Calculated properties

Calculations on a surface Hf atom (bonded to 6 O, and to O of the adsorbate; 1.8 Å below the adsorbate-free surface's top heavy atom; one of 2 alike) beside reacted 2,2,6,6-tetramethyl-3,5-heptanedione (enol) (split into C11H19O2 (on Hf) and H (on O)) on hydroxyl-covered monoclinic HfO2(-111) with OH densities of 2.3 nm⁻² (terminal) and 2.3 nm⁻² (bridging) (adsorbed at a surface density of 0.57 × 10¹⁴ per cm²) with PBEsol ΔSCF on r2SCAN+rVV10 geometries (remark: its lab check passed, but had no case like this; other products may be lower; less sure for a transition metal in a compound) yield a Hf 4f7/2 CLS relative to the substrate component of 0.12 eV.